Calculated properties

formula, space group, system, theory, remark, result
Al4SnSe7, Pc, "point defect V_Se, Wyck. 2a, frac. coords. 0.37 0.42 0.69", r²SCAN+rVV10 with HSE06 band edges, -, E(+2/0) - E_VBM 0.78 eV; E_CBM - E(+2/0) 2.43 eV; E(0/-2) - E_VBM 2.54 eV; E_CBM - E(0/-2) 0.67 eV
Cd3BeSe4, P-43m, point defect In_Cd, r²SCAN+rVV10 with HSE06 band edges, -, E(+1/0) - E_VBM 2.10 eV; E_CBM - E(+1/0) 0.02 eV
yttrium aluminium monoclinic, P21/c, "point defect V_Y, reduced coordinates (0.41, 0.63, 0.06), position 4e", r²SCAN with HSE06 band edges, -, E(0/-2) - E_VBM 1.60 eV; E_CBM - E(0/-2) 4.53 eV; E(-2/-3) - E_VBM 1.89 eV; E_CBM - E(-2/-3) 4.23 eV
CsTmZnSe3, Cmcm, "point defect F_Se, on the 8f position with (x, y, z) = (0, 0.38, 0.56)", DFT-HSE06, 4f levels left out, E(+1/-1) - E_VBM 2.24 eV; E_CBM - E(+1/-1) 0.82 eV